{"formula": "amorphous InZnO_x (In/Zn = 2/1)", "case": "O atom (bonded to 3 In at 2.07 to 2.20 Å), defect-free, quenched sample 5", "xc": "DFT-r2SCAN", "remark": "such values missed their lab check; a learned potential made the glass; the sign means little, as η is near 1", "¹⁷O NMR quadrupolar coupling parameter C_Q [MHz]": -3.25, "EFG asymmetry parameter η": 0.97}
{"formula": "vanadium on Mo's site beside O on Se's site in free-standing monolayer 2H-MoSe2", "xc": "r2SCAN+rVV10", "remark": "not checked against measurements", "formation energy when neutral (from bcc V, O2 gas, bcc Mo and solid Se) [eV]": -1.62}
{"formula": "rutile GeO2", "case": "Au interstitial defect (Au_i), in the lowest form on its migration path", "xc": "DFT-PBEsol", "remark": "not checked against measurements", "lowest eigenvalue of the elastic dipole tensor in charge state +1, with the Fermi level at the VBM (positive for lattice expansion) [eV]": 29.6, "intermediate principal component of the defect elastic dipole in charge state +1, Fermi energy at the valence-band maximum, positive for a defect that expands the host [eV]": 37.5, "elastic dipole tensor, max. principal value (q = +1, E_F at VBM, > 0 for expansion) [eV]": 38.2}
{"formula": "OH-terminated amorphous InGaZnO4 (6.9 OH nm⁻²)", "case": "C atom (in C12H33N4Zr; bonded to 3 H and N; one of 4 alike) of reacted Zr(NEtMe)4 (turned into C12H33N4Zr (with H from the slab, on Ga and O)), coverage 0.43 per nm²", "xc": "r2SCAN on r2SCAN+rVV10 geometries", "remark": "one small patch, and a learned potential made the glass; the surface is metastable, as it has a lower form; other products may be lower", "atoms-in-molecules (AIM) charge on C in the ground state [e]": 0.34, "Bader charge of C with the core hole (hole charge included) [e]": -0.79, "number of electrons gained by the adsorbate on core-hole formation from Bader analysis, which overestimates the charge transfer": 0.13, "initial-state C 1s CLS range over like atoms (max − min) [eV]": 0.55}
{"formula": "aminated monoclinic HfO2(001), with 3.8 bridging NH2 and 3.8 bridging OH per nm², then modified (added HCl: 5.7 per nm²)", "case": "recoil ejection of Cl from the surface, kick along the outward normal to the Cl atom, which has no covalent bonds to the surface and lies 0.08 Å below the highest atom, 1.06 nm² cell at 0 K", "xc": "DFT-r2SCAN", "remark": "not checked against measurements; it's an ion on the surface but leaves neutral, so this includes moving an electron", "energy to remove a neutral Cl atom to infinity without relaxation [eV]": 5.27}
{"formula": "Hf", "sg": "No. 194", "case": "Mo impurity", "xc": "RPBE on r2SCAN geometries", "remark": "the same calculation in r2SCAN missed its lab check on differences between solutes", "equilibrium activation enthalpy of vacancy-assisted diffusion, with its most stable site as the zero of energy [eV]": 2.73}
{"formula": "outward diffusive transport of O at the mixed Co–Si termination of CoSi2(110)", "case": "the most weakly bound atom of an adsorbed layer of 9.9 O atoms/nm² (8 per cell), with the others left on the surface, from its most stable site 2.15 to 4.3 Å deep to that up to 2.15 Å deep", "xc": "r2SCAN+rVV10 on rescaled rev-vdW-DF2 geometries", "remark": "not checked against measurements", "overall barrier height excluding zero-point energy [eV]": 0.66}
{"formula": "Si(100)-(2×1):Br with one Br per dimer Si atom", "case": "one impact of a neutral 75 eV Ar atom, incident along the normal, aimed at a point 0.1 Å from the middle of the widest gap between the top atoms, on a line that passes 1.90 Å from Si 1.2 Å below the top and 0.15 Å from Si 2.5 Å below the top, slab at 0 K", "xc": "PBEsol molecular dynamics", "remark": "not checked against measurements; one trajectory, not a mean", "max. Ar depth relative to the highest host atom (positive below, negative above) [Å]": 4.26, "largest energy transferred to a single slab atom [eV]": 62.31}